Computed values

HSE06 run on 4H-SiC (P63mc), B on C's site next to interstitial F, 4H polytype, charge -1, spin 1/2, on the quasi-cubic site of C, about Cs symmetry, nucleus: F with 3 Si at 1.88 to 1.93 Å and 1 B at 2.14 Å, part of the defect, 2.14 Å from the atom with the most spin (remark: this charge is never the stable one; in a test radical the isotropic part was over 25% off the all-electron value) finished: smallest-magnitude ¹⁹F HFC tensor principal component = 195 MHz, principal value of A(¹⁹F) with the second-largest magnitude = 203 MHz, largest-magnitude principal value of the ¹⁹F hyperfine tensor = 824 MHz, core-polarization contribution to the isotropic ¹⁹F hyperfine constant = -146 MHz